Computed values

compound, symmetry, system, functional, remark, energy of substitution [eV]
γ-GaSe, R3m, "Mo substituting for Se (site 2 of 2), 1 in 14", rVV10, -, 4.63
V2Se3, P21/m, "Sb substituting for Se (3-fold site), 1 in 18", r²SCAN+SOC, doubtful: it includes the strain energy of another functional's geometry, 1.96
C15 ytterbium dialuminide, -, "nickel incorporated on the aluminum sublattice (Ni_Al), sublattice concentration 1/16", r²SCAN, -, -0.02
K2BaTa3O9, "P-3m1, trigonal", "niobium incorporated on the tantalum sublattice (Nb_Ta) (site 2 of 2), sublattice concentration 1/6", HSE06, doubtful: it includes the strain energy of another functional's geometry, 0.44
Ta3Co, "Pm-3n, cubic", "titanium incorporated on the tantalum sublattice (Ti_Ta), sublattice concentration 1/24", PBEsol, -, -0.28
L12 VRh3, -, "zirconium incorporated on the vanadium sublattice (Zr_V), sublattice concentration 1/8", PET-OMat-S (machine-learned potential), -, -1.11
HfTi4NbN6, "P4mm, tetragonal", "zirconium incorporated on the hafnium sublattice (Zr_Hf), sublattice concentration 1/4", PBEsol, -, 0.07
NaInSeTe, Cc, "Sb substituting for Te, 1 in 8", r²SCAN, doubtful: it includes the strain energy of another functional's geometry, 1.73
TiSi3TaC5, "P3m1, trigonal", "boron incorporated on the carbon sublattice (B_C) (site 2 of 5), sublattice concentration 1/20", PBEsol, -, 1.32
rhombohedral molybdenum diboride, -, "bromine incorporated on the boron sublattice (Br_B) (site 1 of 2), sublattice concentration 1/16", PBEsol, -, 5.61
Y5Zn2Bi, "I4/mcm, tetragonal", "zirconium incorporated on the yttrium sublattice (Zr_Y) (14-fold site), sublattice concentration 1/20", r²SCAN, -, 0.82
BaSrRu2O6, "I-42m, tetragonal", "bismuth incorporated on the ruthenium sublattice (Bi_Ru), sublattice concentration 1/6", r²SCAN, -, 0.59
LaRh6Ge3As, P-6m2, "Pb substituting for Ge, 1 in 9", rVV10, doubtful: it includes the strain energy of another functional's geometry, 1.63
Ba2AuInO4, "P4/mmm, tetragonal", "thallium incorporated on the indium sublattice (Tl_In), sublattice concentration 1/4", HSE06, -, 3.00
TiGa6, "P63/mmc, hexagonal", "niobium incorporated on the titanium sublattice (Nb_Ti), sublattice concentration 1/6", r²SCAN+D3(BJ)-ATM, doubtful: it includes the strain energy of another functional's geometry, 0.57
La2Ru2CGe2, "C2/m, monoclinic", "boron incorporated on the carbon sublattice (B_C), sublattice concentration 1/4", HSE06, -, -0.34
Hf3Zr3AuSb2, "P31m, trigonal", "bismuth incorporated on the antimony sublattice (Bi_Sb), sublattice concentration 1/6", PET-OMat-S (machine-learned potential), -, 1.03
La2Cu2O5, "Pbam, orthorhombic", "arsenic incorporated on the copper sublattice (As_Cu), sublattice concentration 1/8", r²SCAN, -, -0.19
RuSn2, "I4/mcm, tetragonal", "gold incorporated on the tin sublattice (Au_Sn), sublattice concentration 1/16", PET-OMat-S (machine-learned potential), -, 0.79
copper selenate, "C2/c, monoclinic", "tantalum incorporated on the selenium sublattice (Ta_Se), sublattice concentration 1/6", r²SCAN+D3(BJ)-ATM, -, -5.73
antiperovskite La3AlN, Pm-3m, "Ge substituting for Al, 1 in 8", optB88-vdW, doubtful: it includes the strain energy of another functional's geometry, -0.75
NiAs-type PtSn, -, "arsenic incorporated on the tin sublattice (As_Sn), sublattice concentration 1/24", PET-OMat-S (machine-learned potential), -, 0.71
SnGe5Si2, "Pmm2, orthorhombic", "antimony incorporated on the tin sublattice (Sb_Sn), sublattice concentration 1/4", PET-OMat-S (machine-learned potential), -, 0.29
Ti3TaAl4, "P4/mmm, tetragonal", "gallium incorporated on the aluminum sublattice (Ga_Al) (next to 4 Al and 8 Ti), sublattice concentration 1/16", r²SCAN-L, doubtful: it includes the strain energy of another functional's geometry, -0.04
WMo3Se6Te2, "Pmm2, orthorhombic", "bromine incorporated on the tellurium sublattice (Br_Te), sublattice concentration 1/4", optB88-vdW, doubtful: it includes the strain energy of another functional's geometry, -0.10
rock-salt SnSe, Fm-3m, "As substituting for Sn, 1 in 16", SevenNet-0 (machine-learned potential), -, 0.91
Ga4Al2PAs5, "R3, rhombohedral", "germanium incorporated on the phosphorus sublattice (Ge_P), sublattice concentration 1/4", HSE06, doubtful: it includes the strain energy of another functional's geometry, 1.90
NiAg11Sn4, "Pmm2, orthorhombic", "indium incorporated on the tin sublattice (In_Sn) (site 1 of 4), sublattice concentration 1/8", r²SCAN, -, -0.33
LaYPd5Ga2, "P4/mmm, tetragonal", "lead incorporated on the gallium sublattice (Pb_Ga), sublattice concentration 1/8", HSE06, -, 1.15
H6NC2OCl, "P21/m, monoclinic", "silicon incorporated on the nitrogen sublattice (Si_N), sublattice concentration 1/4", rVV10, -, 3.29
MgPtPdAu, "Pmmm, orthorhombic", "cadmium incorporated on the magnesium sublattice (Cd_Mg), sublattice concentration 1/8", HSE06, -, 1.16
graphite (carbon), "P63/mmc, hexagonal", "substitutional aluminum atom (Al_C) (site 1 of 2), sublattice concentration 1/48", HSE06, doubtful: it includes the strain energy of another functional's geometry, 7.57